First-principles data

Within GGA-PBEsol, Cd4MgZnSe5Te [Cm] (-2% biaxial strain in the (001) plane) is found to have a lowest zone-centre optic mode frequency (negative when imaginary) of 30.28 1/cm. Zn2Cd2MgTe5 [I-4m2] was studied in PET-MAD-S 1.6 (machine-learned potential), where its lowest zone-centre optic mode frequency (negative when imaginary) equals 31.65 1/cm. ZrScTe [P4/nmm] was studied in GGA-PBEsol, where its lowest zone-centre optic mode frequency (negative when imaginary) equals 86.06 1/cm, its ab-plane electron-phonon resistivity at room temperature equals 22.76 uOhm cm, its phonon-induced electrical resistivity in the c direction at room temperature equals 88.03 uOhm cm, its electron-phonon interaction constant lambda equals 0.446 and its electron MFP at room temperature equals 6.059 nm. In7PAs6 [R3m] (uniaxially strained by -1% along [11-20]) was studied in SevenNet-0+D3(BJ) (machine-learned potential), where its lowest zone-centre optic mode frequency (negative when imaginary) equals 21.67 1/cm. CdN6 [C2] (-1.2% uniaxial strain along [100]) was studied in r2SCAN meta-GGA, where its lowest zone-centre optic mode frequency (negative when imaginary) equals 52.45 1/cm, its ⟨ε_∞⟩ equals 3.349 and its polarization-averaged long-wavelength refractive index equals 1.830. Ta2Ba2O7 [Imma] was studied in GGA-PBEsol, where its lowest zone-centre optic mode frequency (negative when imaginary) equals -28.40 1/cm, its ⟨ε_∞⟩ equals 4.997 and its polarization-averaged long-wavelength refractive index equals 2.235. Within vdW-DF2, Ag3Na3Sb2 [R-3m] is found to have a lowest zone-centre optic mode frequency (negative when imaginary) of 30.22 1/cm. ZnCs2I3Cl [Immm] was studied in r2SCAN+D4, where its lowest zone-centre optic mode frequency (negative when imaginary) equals -110.6 1/cm, its ⟨ε_∞⟩ equals 3.566 and its polarization-averaged long-wavelength refractive index equals 1.888. Within HISS+SOC, ZrAl2Si [I4/mmm] is found to have a lowest zone-centre optic mode frequency (negative when imaginary) of 129.8 1/cm. Zn6S2SeTe3 [P3m1] was studied in r2SCAN meta-GGA, where its lowest zone-centre optic mode frequency (negative when imaginary) equals 29.80 1/cm, its orientation-averaged phonon thermal conductivity at room temperature equals 7.307 W/m-K, its in-plane (⊥ c) lattice thermal conductivity at room temperature equals 8.116 W/m-K and its orientation-averaged phonon thermal conductivity at room temperature for isotopically pure material equals 7.543 W/m-K. WTa5CN5 [P3m1] was studied in SevenNet-0 (machine-learned potential), where its lowest zone-centre optic mode frequency (negative when imaginary) equals 44.08 1/cm. Sc2TeSe [R3m] was studied in GGA-PBEsol, where its lowest zone-centre optic mode frequency (negative when imaginary) equals 127.3 1/cm.